Computed values

We ran r²SCANh on tetragonal BaSr₃Zr₄O₁₂ in No. 107 and found that its electronic part of the relative permittivity (ε_el) is 4.09, its lowest optical phonon frequency at Γ is -60 1/cm and its highest Γ-point phonon frequency including LO–TO splitting is 796 1/cm. When NdZnSbO in P4/nmm is calculated with DFT-HSE06 (remark: 4f levels left out), the computed lowest direct bandgap is 0.83 eV. When Mn5V4O12 in C2/c is calculated with HSE06, on the structure from r²SCAN+U, the electronic part of the relative permittivity (ε_el) is 5.15. We ran DFT-HSE06 on monoclinic lithium scandium bromide (Li₃ScBr₆) in No. 5 and found that its computed lowest direct bandgap is 4.74 eV, its computed SOC-corrected band gap is 4.51 eV, its mass density is 3.44 g/cm^3 and its decomposition energy ΔE_d (compound minus competing phases) is 18 meV per atom. When Ba4Hf3O10 in I4/mmm is calculated with DFT-HSE06, the computed E_g is 5.19 eV. We ran DFT-r2SCAN on Tb5Ru2Te2 in Cmcm and found that its mass density is 8.87 g/cm^3, its decomposition energy ΔE_d (compound minus competing phases) is 36 meV per atom and its D(E_F) is 0.74 per eV per atom. We ran DFT-r2SCAN on orthorhombic La₂ZrO₅ in No. 62 and found that its computed lowest direct bandgap is 3.12 eV. When a (150) slab of orthorhombic CaPdIn₄ in No. 63 is calculated with r²SCAN+rVV10, the surface formation energy is 0.95 J/m2.